First-principles data

Sc₃AgAl₂ in P4/mmm / DFT-r2SCAN / min. optical phonon freq. at Γ (imag. as negative) 93.25 cm-1
Pt₄GeSi in P4/mmm / PET-OMat-S (machine-learned potential) / min. optical phonon freq. at Γ (imag. as negative) 71.12 cm-1
KAgZn₃O₄ in Cm / DFT-PBEsol / min. optical phonon freq. at Γ (imag. as negative) -73.36 cm-1
CdTlAsSe in R3m / PET-OMat-S+D3(BJ) (machine-learned potential) / min. optical phonon freq. at Γ (imag. as negative) 26.63 cm-1
Ca₂PtAuP₂ in P-6m2 / optPBE-vdW / min. optical phonon freq. at Γ (imag. as negative) 53.94 cm-1
SnPt2SSe5 in P3m1 / r²SCAN+rVV10 / min. optical phonon freq. at Γ (imag. as negative) 21.36 cm-1
Co₂Fe₇ in P-31m / EAM (force field) / min. optical phonon freq. at Γ (imag. as negative) 87.20 cm-1
titanium disulfide (TiS₂) in P6₃mc / rVV10 / min. optical phonon freq. at Γ (imag. as negative) 24.10 cm-1
MgBeSn₂P₂As₂ in P1, (001) in-plane biaxial strain of +3% / PET-OMat-S (machine-learned potential) / min. optical phonon freq. at Γ (imag. as negative) 78.88 cm-1
Mo₃In in Cmmm / PET-OMat-S (machine-learned potential) / min. optical phonon freq. at Γ (imag. as negative) -39.43 cm-1
CaHfN₂ in P4/nmm / DFT-PBEsol / min. optical phonon freq. at Γ (imag. as negative) -43.11 cm-1 / mean electronic dielectric constant ε_∞ 6.779 / isotropically averaged refractive index n(λ → ∞) 2.604 / optical anisotropy Δn (n_e − n_o) -0.002
Ba₁₀CaLa in I4/mmm / DFT-PBEsol / min. optical phonon freq. at Γ (imag. as negative) 28.36 cm-1
ScTiSi in P4/nmm / DFT-PBEsol / min. optical phonon freq. at Γ (imag. as negative) 163.5 cm-1 / phonon-induced electrical resistivity parallel to the basal plane at 300 K 36.03 μΩ-cm / c-axis ρ_e-ph at 300 K 118.1 μΩ-cm / electron-phonon coupling strength λ 0.342 / mean free path of electrons at 300 K 3.826 nm
RuAgZn₂ in Fm-3m / PET-MAD-S 1.6 (machine-learned potential) / min. optical phonon freq. at Γ (imag. as negative) 150.2 cm-1
NbAu₃ in P6₃/mmc / DFT-PBEsol / min. optical phonon freq. at Γ (imag. as negative) 23.77 cm-1 / phonon-induced electrical resistivity parallel to the basal plane at 300 K 70.16 μΩ-cm / c-axis ρ_e-ph at 300 K 77.81 μΩ-cm / electron-phonon coupling strength λ 0.859 / mean free path of electrons at 300 K 2.265 nm
calcium thioaluminate (CaAl₂S₄) in R-3m / rVV10 / min. optical phonon freq. at Γ (imag. as negative) 57.47 cm-1
Ca₃Mn₂O₅ in Immm / DFT-r2SCAN / min. optical phonon freq. at Γ (imag. as negative) 112.1 cm-1
L12 PtNi3 in Pm-3m / DFT (LDA) / min. optical phonon freq. at Γ (imag. as negative) 162.8 cm-1
cadmium nitride (Cd₃N₂) in C2/m, same cell size and shape as Ca₃N₂ / PET-MAD-S 1.6 (machine-learned potential) / min. optical phonon freq. at Γ (imag. as negative) -25.43 cm-1
CuAuZnSiSe₄ in I-4 / DFT-r2SCAN / min. optical phonon freq. at Γ (imag. as negative) 14.68 cm-1
Pt₅Ag in P4/mmm / EAM (force field) / min. optical phonon freq. at Γ (imag. as negative) 44.93 cm-1
CsRbMg₂Sb₂ in P4mm / DFT-PBEsol / min. optical phonon freq. at Γ (imag. as negative) 56.68 cm-1
Ga₂AlAs₃ in P31m / DFT-PBEsol / min. optical phonon freq. at Γ (imag. as negative) 57.86 cm-1
MgLa₂YN in P4/mmm / DFT-PBEsol / min. optical phonon freq. at Γ (imag. as negative) 77.42 cm-1
BaPtIn₅ in P4/mmm / DFT-PBEsol / min. optical phonon freq. at Γ (imag. as negative) 49.03 cm-1 / phonon-induced electrical resistivity parallel to the basal plane at 300 K 16.03 μΩ-cm / c-axis ρ_e-ph at 300 K 21.69 μΩ-cm / electron-phonon coupling strength λ 0.423 / mean free path of electrons at 300 K 9.858 nm
GaAsSSe3 in P1 / DFT-PBEsol / min. optical phonon freq. at Γ (imag. as negative) 40.92 cm-1
TaNiP in P-6m2 / DFT-PBEsol / min. optical phonon freq. at Γ (imag. as negative) 167.2 cm-1
Cs₂ZnCl₂Br₂ in I4/mmm / PET-OMAD-S (machine-learned potential) / min. optical phonon freq. at Γ (imag. as negative) -61.71 cm-1
SrYSi₄ in I-4m2, same cell size and shape as SrYAl₄ / DFT-r2SCAN / min. optical phonon freq. at Γ (imag. as negative) 77.40 cm-1
Ba₂Sc₂O₅ in C2/m / DFT-r2SCAN / min. optical phonon freq. at Γ (imag. as negative) 83.38 cm-1
WHfVO₆ in P312 / PET-OMat-S (machine-learned potential) (remark: not the ground state) / min. optical phonon freq. at Γ (imag. as negative) 105.8 cm-1
NbCo₂B₄ in Immm / DFT-PBEsol / min. optical phonon freq. at Γ (imag. as negative) 198.4 cm-1 / electron-phonon coupling strength λ 0.152 / mean free path of electrons at 300 K 17.66 nm